Calculations on [YF$_3$(OH)(H$_2$O)$_2$]⁻(aq) (distorted coordination octahedron, total spin 0) with ωB97M-V/SMD//B3LYP-D4 with no outer waters yield an IAO charge on Y of 1.41 e, an average net charge per F ligand from IAO population analysis of -0.68 e, a mean q$_{IAO}$ per H₂O ligand of 0.14 e, an IAO charge on the hydroxide ligand of -0.64 e and an IAO partial charge of the most positively charged hydrogen atom of 0.428 e.